[r²SCAN] Al3Ir2NiTi2Zr (Amm2, no. 38): colour CIELAB (L*) = 78, colour CIELAB (a*) = 3, colour CIELAB (b*) = 1, colour CIELAB (C*) = 3
[r²SCAN] KEr2CuS4 (Cmcm): mean electron effective mass = 0.64 m_e
[r²SCAN+SOC] I8Na6Sr (Fm-3m, no. 225): valence spin splitting = 0.00 meV, valence spin splitting coefficient α = 0.00 eV Å, conduction spin splitting = 0.00 meV, conduction spin splitting coefficient α = 0.00 eV Å
[r²SCAN] Y2AgGa2 (C2/m): permittivity at 633 nm (ε1) = -3.8, permittivity at 633 nm (ε2) = 12
[r²SCAN] Al9Cu11 (P2/m, no. 10): mean Bader charge (Cu) = -1.23 e, mean Bader charge (Al) = 1.50 e
[r²SCAN+U] CoO6TaW (P4_2nm, no. 102): electron mass (in the ab plane) = 3.4 m_e, electron mass (along c) = 4.6 m_e
[r²SCAN+rVV10 shifted to the HSE06 gap] LaP4PaSr2 (P2/m, no. 10): refractive index at 589 nm (along c) = 3.17, refractive index at 589 nm (along b) = 3.52, refractive index at 589 nm (perpendicular to the bc plane) = 3.93
[r²SCAN] ordered Mg0.5Zn0.5Hf0.5Zr0.5 (P4mm, no. 99): hydrostatic bulk modulus = 79.6 GPa
[r²SCAN+U] Br6KNaPu (P-31c, no. 163): nearest neighbours (Pu–Br) = 2.77 Å, nearest neighbours (Na–Br) = 2.96 Å, nearest neighbours (K–Br) = 3.29 Å
[r²SCAN+rVV10] CsPS5Ti (P-1, no. 2): electrons per atom (filled shells, Cs 5p) = 6.0, band centre from the valence band top (filled shells, Cs 5p) = -7.25 eV, electrons per atom (filled shells, Ti 3d) = 2.6, band centre from the valence band top (filled shells, Ti 3d) = -2.35 eV, electrons per atom (filled shells, P 3p) = 2.8, electrons per atom (filled shells, S 3p) = 4.6
[r²SCAN] EuK4O9Si3 (Ama2, no. 40): electrons per atom (filled shells, Si 3p) = 0.9, band centre from the valence band top (filled shells, Si 3p) = -8.30 eV, electrons per atom (filled shells, O 2p) = 4.9, band centre from the valence band top (filled shells, O 2p) = -6.67 eV
[r²SCAN] Ir3NbV2 (P4/mmm, no. 123): plasma frequency = 5.96 eV, rms Fermi velocity = 4.99 ×10⁵ m/s, resistivity times mean free path = 7.71 ×10⁻¹⁶ Ω m², lowest plasma frequency = 4.85 eV, highest plasma frequency = 6.44 eV, resistivity times mean free path along best axis = 6.56 ×10⁻¹⁶ Ω m²